Crystal; Symmetry; Case; Functional; Remark; Result; experiment
AlBiO3; C2/m, No. 12; -; PBEsol; -; "onset of strong absorption (10 per μm) 3.165 eV; reflectance at 589 nm 20.06 %; refractive index at 589 nm 2.623; extinction coefficient at 589 nm 0.000; refractive index at 193 nm 2.008; extinction coefficient at 193 nm 1.471"; -
MgCd2Zn2O5; C2, No. 5; -; r2SCAN; -; "onset of strong absorption (10 per μm) 2.855 eV; reflectance at 589 nm 12.11 %; refractive index at 589 nm 1.982; extinction coefficient at 589 nm 0.356; refractive index at 193 nm 1.818; extinction coefficient at 193 nm 0.514"; -
germanium dioxide; Ama2, No. 40; -; mBJ; -; "onset of strong absorption (10 per μm) 7.186 eV; reflectance at 589 nm 3.687 %; refractive index at 589 nm 1.475; extinction coefficient at 589 nm 0.000; refractive index at 193 nm 1.668; extinction coefficient at 193 nm 0.000"; GeO2 (quartz, P3121): refractive index = 1.735
W3MoO12; I4mm; +1.2% uniaxial strain along [100]; evGW0@r²SCAN; -; "onset of strong absorption (10 per μm) 2.329 eV; reflectance at 589 nm 24.40 %; refractive index at 589 nm 2.950; refractive index at 193 nm 1.196; extinction coefficient at 193 nm 1.290"; -
RuCuC5N6O; I4mm, No. 107; -; PBEsol; -; "onset of strong absorption (10 per μm) 2.821 eV; reflectance at 589 nm 11.28 %; refractive index at 589 nm 2.010; extinction coefficient at 589 nm 0.042; refractive index at 193 nm 1.696; extinction coefficient at 193 nm 0.820"; -
SnSeO5; C2/c, No. 15; at 6 GPa; r2SCAN; -; "onset of strong absorption (10 per μm) 4.310 eV; reflectance at 589 nm 10.22 %; refractive index at 589 nm 1.940; extinction coefficient at 589 nm 0.000; refractive index at 193 nm 2.084; extinction coefficient at 193 nm 0.485"; -
trirutile Ta2VO6; -; (001) biaxial strain, ε = +3%; SCAN; not the ground state; "onset of strong absorption (10 per μm) 1.470 eV; reflectance at 589 nm 20.50 %; refractive index at 589 nm 2.244; extinction coefficient at 589 nm 0.876; refractive index at 193 nm 2.177; extinction coefficient at 193 nm 1.273"; -
CsCuC2; P4/mmm; -; HSE06; -; "onset of strong absorption (10 per μm) 3.547 eV; reflectance at 589 nm 8.539 %; refractive index at 589 nm 1.826; extinction coefficient at 589 nm 0.000; refractive index at 193 nm 1.442; extinction coefficient at 193 nm 0.287"; -
Cs2GeClBr3; Immm, No. 71; -; rSCAN; -; "onset of strong absorption (10 per μm) 1.985 eV; refractive index at 589 nm 2.234; refractive index at 193 nm 1.577; extinction coefficient at 193 nm 0.484"; -
Ca3In2O6; I4/mmm, No. 139; at 12 GPa; PBEsol; -; "onset of strong absorption (10 per μm) 4.165 eV; reflectance at 589 nm 15.05 %; refractive index at 589 nm 2.267; extinction coefficient at 589 nm 0.012; refractive index at 193 nm 2.495; extinction coefficient at 193 nm 1.207"; -
GeHfO3; P4mm; -; PBEsol; -; "onset of strong absorption (10 per μm) 3.255 eV; reflectance at 589 nm 21.50 %; refractive index at 589 nm 2.729; extinction coefficient at 589 nm 0.000; extinction coefficient at 193 nm 1.851"; -
Ge2PN3; P21, No. 4; -; evGW0@r²SCAN; -; "onset of strong absorption (10 per μm) 2.725 eV; reflectance at 589 nm 27.65 %; refractive index at 589 nm 3.218; extinction coefficient at 589 nm 0.000; refractive index at 193 nm 2.458; extinction coefficient at 193 nm 1.762"; -
Mg2Pb5S5Se2; Cm, No. 8; -; r2SCAN; -; "onset of strong absorption (10 per μm) 2.321 eV; reflectance at 589 nm 37.02 %; refractive index at 589 nm 4.094; extinction coefficient at 589 nm 0.235; refractive index at 193 nm 1.202; extinction coefficient at 193 nm 1.604"; -
Ca4O2TeSe; Amm2, No. 38; -; PBEsol; -; "onset of strong absorption (10 per μm) 3.173 eV; reflectance at 589 nm 20.03 %; refractive index at 589 nm 2.617; extinction coefficient at 589 nm 0.083; refractive index at 193 nm 1.551; extinction coefficient at 193 nm 1.951"; -
wolframite indium tantalate; -; (010) biaxial strain, ε = +2%; mBEEF; -; "onset of strong absorption (10 per μm) 4.493 eV; reflectance at 589 nm 14.13 %; refractive index at 589 nm 2.205; extinction coefficient at 589 nm 0.000; refractive index at 193 nm 2.074; extinction coefficient at 193 nm 1.450"; -
Zn2Cd2S2SeTe; Aem2; -; HSE06; -; "onset of strong absorption (10 per μm) 3.401 eV; reflectance at 589 nm 20.86 %; refractive index at 589 nm 2.673; extinction coefficient at 589 nm 0.135; refractive index at 193 nm 2.551; extinction coefficient at 193 nm 2.099"; -